DFT results

hexagonal Mg3Pd (P6_3cm, no. 185), neutral palladium vacancy (V(Pd)), in the magnesium-rich limit, using a cell of 24 atoms by PBEsol -> formation energy 0.64 eV
FrInO2 (I-42d), neutral Fr vacancy, 32-atom cell by r2SCAN+D3(BJ) -> net spin moment of the cell 1 μB, largest spin moment on one atom 0.070 μB
orthorhombic Sr2Au5Al5 (Pmmm, no. 47), substitutional mercury on the aluminum site (Hg(Al)) (next to 3 Al and 5 Au), sublattice concentration 1/10 by PET-OMat-S (machine-learned potential) -> substitution energy 0.57 eV
tetragonal La5CSe4 (I4, no. 79) by LDA -> density of states within about 0.4 eV of the Fermi level 0.429 states/eV per atom
ZrTa2MoC3 (Cm) by PBEsol+DMFT -> largest lasting moment of a d shell in the paramagnet 0.014 μB, largest instantaneous moment of a d shell 1.724 μB, mass enhancement of the quasiparticles 1.020
orthorhombic SrZn (Pnma, no. 62) by HSE06 -> calculated band gap 0.00 eV
monoclinic Ba2WO3F4 (Cc, no. 9), substitutional hydrogen on the oxygen site (H(O)) (site 2 of 3), sublattice concentration 1/12 by r2SCAN -> net spin moment of the cell 1 μB, largest spin moment on one atom 0.372 μB
orthorhombic PtAg2Hg2Cu3 (Pmmm, no. 47) by r2SCAN+SOC -> density of states within about 0.4 eV of the Fermi level 0.298 states/eV per atom